First-principles data

## Ti3Ni4Zn (R-3m), (01-12) surface, ending in half a plane of Ni over TiZn
r2SCAN results
work function Φ: 3.56 eV

## BaSeO3 (barium selenite) (P2_1/m, no. 11), (11-1) face, outermost layer O, subsurface SeO, from the bulk band edges
r2SCAN results
ionization energy: 6.01 eV

## zinc-blende ZnTe, interstitial Sn (Sn(i)) diffusion, q=0
r2SCAN results
remark: this method missed its lab check
3D migration barrier: 0.35 eV

## Cu2BeSiS4 (I-42m, no. 121), vacant S site
r²SCAN with HSE06 band edges results
(0/2+) transition level above the valence band: 0.07 eV
(0/2+) transition level below the conduction band: 2.64 eV
(-/0) acceptor level above the valence band: 1.76 eV
(-/0) acceptor level below the conduction band: 0.95 eV
(2-/-) double acceptor level above the valence band: 2.08 eV
(2-/-) double acceptor level below the conduction band: 0.63 eV

## Cd2Sn2AsP3 (C2, no. 5), substitutional vanadium impurity at the Sn site
r²SCAN+rVV10 with HSE06 band edges results
(0/+) donor level above the valence band: 0.14 eV
(0/+) donor level below the conduction band: 0.83 eV
(-/0) acceptor level above the valence band: 0.67 eV
(-/0) acceptor level below the conduction band: 0.30 eV

## La2Ti2O7 (P21), F on O's site, site 2a at 0.4 0.76 0.06, in the growth that favours it most
r²SCAN with HSE06 band edges results
remark: further charges may be stable
formation energy ΔE_f with the Fermi level at the center of the bandgap: -1.40 eV

## SnGe7Te8 (R3m), (01-15) surface, ending in 4 Ge over 4 Te, from the bulk band edges
r²SCAN+rVV10 results
conduction band minimum below the vacuum level: 4.02 eV

## Ca3MgSi2O8 (tricalcium magnesium disilicate) (P2_1/c, no. 14), (001) face, outermost layer O (out of CaO2), subsurface CaO (out of CaO2), Si, SiO2, Ca, CaO3, O, Mg, Mg, O, CaO3, Ca, SiO2, Si, CaO2, CaO2 and Si, from the bulk band edges
HSE06 results
conduction band minimum below the vacuum level: 0.18 eV

## Sr6SnO8 (Fm-3m, no. 225), substitutional Al impurity at the Sn site, in the growth that favours it most
r²SCAN with HSE06 band edges results
remark: further charges may be stable
formation energy (charge +1, Fermi level at VBM): 1.63 eV
formation energy (charge 0, Fermi level at VBM): 2.33 eV
formation energy (charge -1, Fermi level at VBM): 3.90 eV

## Si2BAs (I-42d, no. 122), (101) face, outermost layer half a layer of Si, subsurface As
r2SCAN results
outward displacement of the outermost Si atoms relative to the slab centre: -0.73 Å

## Zr5P2Te4 (R-3m, no. 166)
r²SCAN+rVV10 results
layer exfoliation energy: 23.5 meV Å⁻²
energy of exfoliation: 27 meV atom⁻¹
N(E_F) of the monolayer: 0.25 per eV per atom
work function of the layer: 5.31 eV
vertical distance between the top and bottom atoms of a layer: 17.23 Å

## cubic Zn2Ti3O8, (210) face, outermost layer O, subsurface Zn and TiO3, from the bulk band edges
HSE06 results
ionization energy: 8.43 eV

## AgAuCl4 (C2/c)
r²SCAN+rVV10 results
layer exfoliation energy: 15.0 meV Å⁻²
energy of exfoliation: 65 meV atom⁻¹
monolayer ionization energy: 7.00 eV
electron affinity E_EA of the free-standing monolayer: 5.91 eV

## cubic barium stannate, vacant Sn site
r²SCAN with HSE06 band edges results
(4-/3-) transition level above the valence band: 1.61 eV
(4-/3-) transition level below the conduction band: 0.90 eV

## PbS3 (P2_1/m, no. 11), (102) face, outermost layer Pb (out of PbS), subsurface S (out of PbS) and S
r²SCAN+rVV10 results
surface energy: 0.24 J m-2

## high-temperature LaIr2Si2, neutral vacant La site, La-rich
r2SCAN results
unrelaxed formation energy E_f: 4.72 eV
change in net magnetic moment: 0.0 μB